First-principles data

reconstructed clean m-HfO2(001) surface, subsequently with S substituted for O at 2.8 nm⁻², recoil ejection of S from the surface, T = 0 K, cell area A = 1.06 nm², outward recoil ⊥ surface, outermost S bound to 2 substrate Hf atoms / r2SCAN / mean length of its S–Hf bonds with the surface prior to the kick: 2.49 Å / q(S) of the kicked atom (Bader partitioning, before recoil): -1.15 e / avg. Bader charge (bonded Hf neighbors, pre-kick): 2.49 e